{"formula": "wurtzite ZnS", "case": "(11-20)-plane biaxial strain: -2%", "measured": "unstrained ZnS (2H, P63mc): band gap 3.91 eV (2 K, gap at Gamma)", "xc": "PBEsol", "calculated bandgap energy [eV]": 2.2}